Formula  Symmetry  Theory  Volume [Å³ per atom]
Cu4TiS4  I-42m  HISS  17.6